Compound; Functional; Energy per unit interface area [J m⁻²]
CdTe(001)–TiSi interface; r2SCAN; 0.763
CdSe(000-1)–Os interface; r2SCAN; 1.75
CdZnTe2(001)–Y interface; r2SCAN; -2.21
Ga2AsSb(001)–LaSi2 interface; r2SCAN; -0.281
VSi2 on AlGaSb2(110); r2SCAN; 1.35
AlAs(110)–CoSi interface; r2SCAN; 1.81
ZnTe(110)–TiAl interface; r2SCAN; 0.850
InGaAs2(001)–Y interface; r2SCAN; -3.45
GaP(001)–TiGe2 interface; r2SCAN; 0.892
Pd2Si on AlP(110); r2SCAN; 1.14
CoSi2 on ZnS(110); r2SCAN; 1.61
YSi on AlGaSb2(001); r2SCAN; 0.106